crystal  symmetry  case  theory  remark  result
RbNaPtC6N6  P312, No. 149  -  DFT-r2SCAN  -  average electron effective mass 3.05 m0
Mn2Cl2BrI  Cm  -  DFT-r2SCAN  -  calculated largest Eg near the Fermi energy 2.082 eV; calculated HOMO-LUMO gap 2.082 eV
Y6GeTe3Se2  C2/m  (010) surface, 6.2 Å film  DFT-HSE06  -  calculated energy gap 0.00 eV
ordered Sn0.5Ge0.5O2(001) slab  C2/m, No. 12  d_slab = 14.8 Å  r2SCAN+D3(BJ)  -  electron affinity χ 5.59 eV
Rb3K2CuAsP  R3m, No. 160  -  PET-OMat-S (machine-learned potential)  -  isotropic shear modulus μ (Hill approximation) 11.14 GPa; aggregate Young's modulus Y (VRH) 27.43 GPa; maximum zone-centre vibrational frequency of the computational cell 308.5 1/cm; ΔE_mix vs. R-3m Rb3K2CuP2 and R-3m Rb3K2CuAs2 -0.106 meV/atom; Poisson's ratio (Voigt–Reuss–Hill average) 0.231; polycrystalline longitudinal sound velocity 3.169 km/s
Sc4TiSb5  -  (001) thin film, ~14 Å thick ({100} of the parent cubic lattice), outermost Sc replaced by La  DFT-PBEsol  -  mean nearest-neighbour distance 2.873 Å; vertical distance between the top and bottom atoms 13.17 Å; substituent–host nearest-neighbor distance in the film 2.975 Å
ZrW2O8 (zirconium tungstate)  C2/m, No. 12  -  rSCAN  -  average electron effective mass 0.83 m0
Cu2C3S3  P-1, No. 2  aluminum-on-carbon substitution (AlC) (site 1 of 3), substitution level 1/12  DFT (LDA)  doubtful: it includes the strain energy of another functional's geometry  substitution energy 0.22 eV
MnPtSe2S2  P2/m  -  DFT-HSE06  not the ground state; doubtful: it includes the strain energy of another functional's geometry  ΔE_mix vs. P2/m MnPtSe4 and P2/m MnPtS4 8.939 meV/atom
Y3In3ZrTe8  R-3m  neutral In-on-Y antisite, 30-atom cell, from the pure elements  DFT-r2SCAN  -  defect formation energy 3.57 eV
Mg3NiO4  Cmmm  -  DFT-PBEsol  -  polycrystalline transverse sound velocity 5.147 km/s; Debye characteristic temperature from elastic data 809.1 K
Eu5Pd2(001) slab  C2/c, No. 15  d_slab = 3.8 Å  DFT-PBEsol  doubtful  density of electronic states g(E) within roughly 0.2 eV on either side of the Fermi level 2.844 states/eV per atom